Calculations on a neutral Pd-on-Cu antisite in Y4Pd3Cu (Pmm2) (32-atom cell, from the pure elements) with PET-MAD-S 1.6 (machine-learned potential) yield a defect formation energy of -1.32 eV.

With HISS, we obtain for the (001) surface of MoSi2 (Pnma) (8.4 Å film) a computed E_g of 0.00 eV.

With HSE, we obtain for Mo substituting for Ta (site 2 of 2) in SrTa4O11 (P6_322, #182) (1 in 8) a computed width of the largest electronic gap close to E_F of 2.420 eV, a computed energy gap between occupied and unoccupied states of 2.420 eV and a total spin magnetic moment of the cell of 1 μB.

With GGA-PBEsol, we obtain for Bi substituting for Sn (5-fold site) in SrRh2Sn2 (Cmme, #67) (1 in 12) an electronic DOS in a window of about ±0.4 eV centered on the Fermi energy of 0.597 states/eV per atom.